Simulation summary

r2SCAN run on Zr10RhSnSb4 (I422) finished: width of hyperbolic range = 0.00 eV, mean interband ε2 from 800 to 2500 nm = 43